Simulation summary

compound	space group	functional	average Bader charge of K [e]	average Bader charge of Hg [e]	average Bader charge of Pd [e]	average Bader charge of F [e]
F6HgKPd	C2	r2SCAN meta-GGA	0.92	1.32	1.61	-0.64